DFT results

monoclinic ZnGeBr2F2 (space group C2, No. 5) was studied in r²SCAN+rVV10, where its crystal density equals 3.85 g/cm3 and its cohesive energy (E_coh) equals 3.29 eV/atom.
CsTl7(TeO3)4 (space group P1) was studied in r²SCAN+rVV10, where its crystal density equals 7.58 g/cm3, its decomposition energy ΔEd (compound minus competing phases) equals 6 meV per atom and its cohesive energy (E_coh) equals 3.65 eV/atom.
Within a thermal average over PBEsol's bands (fitted to HSE06's), cubic CdO2 (carriers: electrons) is found to have an electron conductivity effective mass (HSE06) of 2.651 mₑ.
Within r²SCAN, tetragonal Cs3PdH3 (space group P4/mmm, No. 123) is found to have a ΔHf of -0.25 eV/atom.
Na3LuF6 (space group P21/c) was studied in r²SCAN, where its ΔHf equals -3.51 eV/atom.
Within r²SCAN, orthorhombic ScZr3Ni2 (space group Fmm2, No. 42) is found to have a net spin moment of 0.00 Bohr magnetons per atom.
Within vdW-DF3-opt2, orthorhombic PbGe4S5 (space group Amm2, No. 38) is found to have a net spin moment of 0.00 Bohr magnetons per atom.
Within the Bethe-Salpeter equation (on r²SCAN's bands), rhombohedral ordered K0.25Na0.75H (space group R-3m, No. 166) is found to have a Bethe-Salpeter binding energy Eb of the first singlet exciton of 1.034 eV, an E(first bright exciton) − E(S1) of 0.000 meV, a total oscillator strength of the lowest bright exciton of 4.23 per nm³, an oscillator strength of the first bright exciton along its strongest polarization direction of 6.3 per nm³ and a singlet–triplet exchange splitting of the lowest exciton of 326.8 meV.